Calculated properties

gaseous RhCp(CO)(OH2)
functional: ωB97M-V//PBE0-D3(BJ)
ground-state spin multiplicity, M = 2S + 1: 1

gaseous Ru(C4H6)(CO), name: (butadiene)(carbonyl)ruthenium
functional: ωB97M-V//ωB97X-D3(BJ)
spin multiplicity of the lowest electronic state: 1